Computed values

HSE06 ΔSCF on r²SCAN+rVV10 geometries gives a C atom (in C3H6O; bonded to O and 2 C, and to O of the surface) of reacted acetone (inserted into a surface Si-O bond) on dried a-SiO2 with strained, exposed Si atoms and 1.4 free OH groups per nm² (surface coverage 0.69 nm⁻²) (remark: not checked against measurements; one small patch, and a learned potential made the glass; the surface is metastable, as it has a lower form; other products may be lower) a core-level C 1s binding-energy shift (relative to C bonded to O and 2 C in gaseous acetone) of 0.40 eV.

PBEsol ΔSCF on r²SCAN+rVV10 geometries predicts that a C atom (in C13H17HfO; bonded to 3 H and O) of reacted Hf(MeCp)2Me(OMe) (split into C13H17HfO (on Ru) and CH3 (on Ru)) on bare Ru(0001) (coverage 0.63 per nm²) (remark: not checked against measurements; other products may be lower) has a core-level C 1s binding-energy shift (relative to C bonded to 3 H and O in gaseous Hf(MeCp)2Me(OMe), after adding the adsorbate-free surface's work function) of -0.49 eV.